Computed values

RS-DDH gives LaYTl2Te3S (Pm) a theoretical smallest direct gap of 1.925 eV.
DFT (r2SCAN) predicts that cobalt disilicide (CoSi2) (I4/mcm) has a density of states within about 0.4 eV of the Fermi level of 0.338 states/eV per atom.